Calculated properties

| Formula | Case | Functional | Remark | E_t − E_v (+1/-2), InP [eV] | E_t − E_v (-1/-2), InP [eV] |
|---|---|---|---|---|---|
| an In dangling bond (backed by two P and one O) with Si in place of the In near the interface of Al2O3 on In-terminated InP(001) | 0.3 Å into the InP from interface 2, the lower cation-terminated (001) face of InP against Al2O3 | HISS | one site in one model; one charge is only metastable; the defect moves or rebonds away from this site; the same calculation in HSE06 missed its lab check | 2.36 | 2.27 |